DFT (PBEsol) run on As2AuIn in C2/m, No. 12 finished: bulk modulus = 65 GPa
DFT (PBEsol) run on CePdSb in P63/mmc finished: bulk modulus = 85 GPa